Within DFT (r2SCAN), SrNi3In2 [P6/mmm] is found to have an electric field gradient (EFG) V_zz at strontium nuclei of 3.50 ×10²¹ V/m², an EFG asymmetry parameter η at the Sr site of 0.00, an absolute value of the nuclear quadrupole coupling constant of strontium of 25.8 MHz, a maximum strontium nuclear quadrupole resonance (NQR) frequency of 4.30 MHz, an electric field gradient (EFG) V_zz at nickel nuclei of 0.13 ×10²¹ V/m² and an EFG asymmetry parameter η at the Ni site of 0.02.

Within DFT (r2SCAN), SrCa8Ag2 [C2/m] is found to have an electric field gradient (EFG) V_zz at strontium nuclei of 2.14 ×10²¹ V/m², an EFG asymmetry parameter η at the Sr site of 0.43, an absolute value of the nuclear quadrupole coupling constant of strontium of 15.8 MHz, a maximum strontium nuclear quadrupole resonance (NQR) frequency of 2.59 MHz, an electric field gradient (EFG) V_zz at silver nuclei of 3.37 ×10²¹ V/m² and an EFG asymmetry parameter η at the Ag site of 0.99.